Simulation summary

Crystal, Space group, Case, Method, Remark, Result, observed
K4HClBr2, P2/m, -, GGA-PBEsol, -, D_calc 2.346 g cm⁻³; mean nearest-neighbour (NN) spacing 3.083 angstrom; cell length a 7.693 angstrom; cell parameter along the b axis 4.445 angstrom; cell parameter along the c axis 7.733 angstrom; lattice angle β of the conventional cell 109.3 degrees, -
tetragonal Cu5Ni, P4/mmm, -, GGA-PBEsol, -, "D_calc 9.339 g cm⁻³; mean nearest-neighbour (NN) spacing 2.493 angstrom; cell length a 2.513 angstrom; cell parameter along the c axis 10.60 angstrom; ⟨dNN⟩ (Cu site, 12-fold coordination) 2.512 angstrom", -
SmO2, C2/m, -, GGA-PBEsol, -, D_calc 7.505 g cm⁻³; mean nearest-neighbour (NN) spacing 2.024 angstrom; cell length a 6.500 angstrom; cell parameter along the b axis 3.953 angstrom; cell parameter along the c axis 6.342 angstrom; lattice angle β of the conventional cell 97.95 degrees, -
cubic Hf4S, Pm-3m, -, r²SCAN, -, "D_calc 11.47 g cm⁻³; mean nearest-neighbour (NN) spacing 2.579 angstrom; cell length a 4.763 angstrom; ⟨dNN⟩ (S site, 6-fold coordination) 2.381 angstrom", -
cubic TaB, Fm-3m, -, r²SCAN, -, "D_calc 13.23 g cm⁻³; mean nearest-neighbour (NN) spacing 2.292 angstrom; cell length a 4.584 angstrom; ⟨dNN⟩ (B site, 6-fold coordination) 2.292 angstrom", TaB (Cmcm): density = 14.204 g/cm³ (X-ray density)
CaC2, P-1, started as P-1 (form 2), GGA-PBEsol, -, D_calc 2.252 g cm⁻³; mean nearest-neighbour (NN) spacing 1.689 angstrom; cell length a 3.789 angstrom; cell parameter along the b axis 3.926 angstrom; cell parameter along the c axis 7.146 angstrom; minimum nearest-neighbour distance for Ca 2.551 angstrom, CaC2 (I4/mmm): density = 2210 kg/m³ (293 K)
rhombohedral Al5N2PAs2, R3m, -, r²SCAN, -, D_calc 3.365 g cm⁻³; mean nearest-neighbour (NN) spacing 2.129 angstrom; cell length a 3.614 angstrom; cell parameter along the c axis 44.99 angstrom; average first-shell bond length around the Al site 2.241 angstrom, -
hexagonal PbSiTeO6, P-6c2, -, r²SCAN, -, "D_calc 6.479 g cm⁻³; mean nearest-neighbour (NN) spacing 1.901 angstrom; cell length a 4.966 angstrom; cell parameter along the c axis 11.01 angstrom; ⟨dNN⟩ (Si site, 6-fold coordination) 1.803 angstrom", -
trigonal WTaCo8Al2, P3m1, -, GGA-PBEsol, -, "D_calc 10.55 g cm⁻³; mean nearest-neighbour (NN) spacing 2.407 angstrom; cell length a 4.643 angstrom; cell parameter along the c axis 7.505 angstrom; ⟨dNN⟩ (Ta site, 16-fold coordination) 2.759 angstrom", -
Mg4SSeTe2, P-4m2, -, GGA-PBEsol, -, "D_calc 3.375 g cm⁻³; mean nearest-neighbour (NN) spacing 2.599 angstrom; cell length a 4.340 angstrom; cell parameter along the c axis 12.11 angstrom; ⟨dNN⟩ (Mg site, 4-fold coordination) 2.650 angstrom", -
orthorhombic CdPb3SSe3, Immm, "Imm2-ordered, unlike-pair fraction 42%", r²SCAN, -, D_calc 7.608 g cm⁻³; mean nearest-neighbour (NN) spacing 2.881 angstrom; cell length a 8.568 angstrom; cell parameter along the b axis 8.574 angstrom; cell parameter along the c axis 11.92 angstrom, -
CoNiSe3, R-3, -, r²SCAN, -, "D_calc 6.960 g cm⁻³; mean nearest-neighbour (NN) spacing 2.362 angstrom; cell length a 6.059 angstrom; cell parameter along the c axis 15.96 angstrom; ⟨dNN⟩ (Se site, 4-fold coordination) 2.401 angstrom", -
tetragonal Na2LiSbSe4, I-4, -, HSE, -, "D_calc 3.631 g cm⁻³; mean nearest-neighbour (NN) spacing 2.631 angstrom; cell length a 7.102 angstrom; ⟨dNN⟩ (Sb site, 4-fold coordination) 2.480 angstrom", -
tetragonal Fe7Pt2Pd5, P4/mmm, -, GGA-PBEsol, -, "D_calc 11.67 g cm⁻³; mean nearest-neighbour (NN) spacing 2.652 angstrom; cell length a 2.680 angstrom; cell parameter along the c axis 26.00 angstrom; ⟨dNN⟩ (Pd site, 12-fold coordination) 2.661 angstrom", -
tetragonal LaNb2Al4, I4/mmm, -, GGA-PBEsol, -, "D_calc 5.432 g cm⁻³; mean nearest-neighbour (NN) spacing 2.746 angstrom; cell length a 7.019 angstrom; cell parameter along the c axis 5.369 angstrom; ⟨dNN⟩ (La site, 20-fold coordination) 3.431 angstrom", -
tetragonal VSn2O6, P4_2/mnm, -, r²SCAN, not the ground state, "D_calc 6.244 g cm⁻³; mean nearest-neighbour (NN) spacing 1.963 angstrom; cell length a 4.655 angstrom; cell parameter along the c axis 9.435 angstrom; ⟨dNN⟩ (V site, 6-fold coordination) 1.943 angstrom", -